We ran r2SCAN-D4//ωB97X-D3(BJ) on the gas-phase dissociative ionization e⁻ + 4-NCC6H4NH2 → C7H5N2 (SMILES N#Cc1ccc([NH])cc1) + H⁺ + 2 e⁻ (parent molecule: 4-aminobenzonitrile) and found that its thermochemical threshold at 0 K is 17.42 eV.
When the gas-phase dissociative electron attachment e⁻ + ZnH(CF3) → ZnH + CF3⁻ is calculated with PBE0-D3(BJ)//ωB97X-D3(BJ) (remark: not checked against measurements), the thermochemical threshold at 0 K is 1.46 eV.
When the gas-phase dissociative ionization e⁻ + Ir(acac)(cod) → Ir(cod)⁺ + acac + 2 e⁻ (acac: acetylacetonato, cod: 1,5-cyclooctadiene) is calculated with B2GP-PLYP-D3(BJ)//ωB97X-D3(BJ) (remark: not checked against measurements), the thermochemical threshold at 0 K is 11.12 eV.
When the gas-phase dissociative electron attachment e⁻ + RuMeCl2 → RuMeCl + Cl⁻ is calculated with ωB97M-V//ωB97X-D3(BJ) (remark: not checked against measurements; a ground state's spin is unsure), the thermochemical threshold at 0 K is 0.01 eV.
When the gas-phase ion-pair formation e⁻ + SiCl(NMe2) → SiCl⁺ + NMe2⁻ + e⁻ is calculated with CCSD(T)//ωB97X-D3(BJ) (remark: not checked against measurements), the thermochemical threshold at 0 K is 10.88 eV.
When the gas-phase dissociative electron attachment e⁻ + n-C4F9 → CF3CF2CF2CF⁻ + F (parent molecule: nonafluorobutyl radical) is calculated with PBE0-D3(BJ)//ωB97X-D3(BJ) (remark: not checked against measurements), the thermochemical threshold at 0 K is 2.76 eV.
We ran r2SCAN-D4//ωB97X-D3(BJ) on the gas-phase dissociative electron attachment e⁻ + Ni(PH3) → Ni⁻ + PH3 (remark: not checked against measurements; the double hybrid and the other functionals disagree) and found that its thermochemical threshold at 0 K is 0.22 eV.
When the ionizing electron–Ir(SiH3)(CO)3 collision producing Ir(CO)3 + SiH3⁺ + 2e in the gas phase is calculated with ωB97M-V//ωB97X-D3(BJ) (remark: not checked against measurements), the thermochemical threshold at 0 K is 11.21 eV.
When e + HfH2F → H + HfHF+ + 2e (dissociative ionization, gas phase) is calculated with ωB97M-V//ωB97X-D3(BJ) (remark: not checked against measurements; a structure keeps a stray imaginary mode), the thermochemical threshold at 0 K is 10.38 eV.
We ran PBE0-D3(BJ)//ωB97X-D3(BJ) on the gas-phase dissociative ionization e⁻ + SnH2(NMe2) → SnH(NMe2)⁺ + H + 2 e⁻ (remark: not checked against measurements) and found that its thermochemical threshold at 0 K is 9.11 eV.
When the gas-phase ion-pair formation e⁻ + ZnH(SiMe3) → Zn(SiMe3)⁺ + H⁻ + e⁻ is calculated with B2GP-PLYP-D3(BJ)//ωB97X-D3(BJ) (remark: not checked against measurements), the thermochemical threshold at 0 K is 8.44 eV.
When the gas-phase dissociative electron attachment e⁻ + InCpMe2 → InMe2⁻ + Cp is calculated with r2SCAN-D4//ωB97X-D3(BJ) (remark: not checked against measurements), the thermochemical threshold at 0 K is 1.27 eV.
We ran PBE0-D3(BJ)//ωB97X-D3(BJ) on the gas-phase dissociative electron attachment e⁻ + SiF3(StBu) → SiF3 + StBu⁻ (remark: not checked against measurements) and found that its thermochemical threshold at 0 K is 2.03 eV.
We ran ωB97M-V//ωB97X-D3(BJ) on the gas-phase dissociative ionization e⁻ + Mo(NMe2)2 → Mo(NMe2)⁺ + NMe2 + 2 e⁻ (remark: not checked against measurements) and found that its thermochemical threshold at 0 K is 9.25 eV.
We ran ωB97M-V//ωB97X-D3(BJ) on the gas-phase DEA reaction MoO2Cl2 + e⁻ → MoO2Cl⁻ + Cl (remark: not checked against measurements; a ground state's spin is unsure) and found that its thermochemical threshold at 0 K is 1.54 eV.
When the gas-phase ion-pair formation e⁻ + Rh(Me-amd)(cod) → Rh(Me-amd)⁻ + cod⁺ + e⁻ (Me-amd: N,N'-dimethylacetamidinato, cod: 1,5-cyclooctadiene) is calculated with ωB97M-V//ωB97X-D3(BJ) (remark: not checked against measurements; a ground state's spin is unsure), the thermochemical threshold at 0 K is 11.81 eV.
When dissociative electron capture by gaseous Fe(CO)5 to form the Fe(CO)4⁻ anion and neutral CO is calculated with PBE0-D3(BJ)//ωB97X-D3(BJ) (remark: not checked against measurements; the double hybrid and the other functionals disagree), the thermochemical threshold at 0 K is -0.60 eV.
We ran PBE0-D3(BJ)//ωB97X-D3(BJ) on the gas-phase dissociative electron attachment e⁻ + SnEtCl → SnCl⁻ + C2H5 (remark: not checked against measurements) and found that its thermochemical threshold at 0 K is 0.71 eV.
When the gas-phase dissociative ionization e⁻ + SiH → Si + H⁺ + 2 e⁻ is calculated with ωB97M-V//ωB97X-D3(BJ) (remark: not checked against measurements), the thermochemical threshold at 0 K is 16.55 eV.
When the gas-phase dissociative electron attachment e⁻ + CuMe2 → CuMe + CH3⁻ is calculated with ωB97M-V//ωB97X-D3(BJ) (remark: not checked against measurements; the double hybrid and the other functionals disagree), the thermochemical threshold at 0 K is 1.15 eV.
When the gas-phase ion-pair formation e⁻ + tBuSH → CH3C(CH2)(CH3)SH⁺ (rearranged) + H⁻ + e⁻ (parent molecule: tert-butanethiol) is calculated with CCSD(T)//ωB97X-D3(BJ) (remark: not checked against measurements), the thermochemical threshold at 0 K is 9.80 eV.
When the gas-phase dissociative ionization e⁻ + AgCl(PMe3) → Ag(PMe3)⁺ + Cl + 2 e⁻ is calculated with PBE0-D3(BJ)//ωB97X-D3(BJ) (remark: not checked against measurements), the thermochemical threshold at 0 K is 9.60 eV.
When the gas-phase ion-pair formation e⁻ + RhMe(CO)3 → Rh(CO)3⁺ + CH3⁻ + e⁻ is calculated with ωB97M-V//ωB97X-D3(BJ) (remark: not checked against measurements), the thermochemical threshold at 0 K is 9.63 eV.
When the gas-phase dissociative electron attachment e⁻ + Zn(acac)2 → Zn(acac)⁻ + acac (acac: acetylacetonato) is calculated with PBE0-D3(BJ)//ωB97X-D3(BJ) (remark: not checked against measurements), the thermochemical threshold at 0 K is 2.88 eV.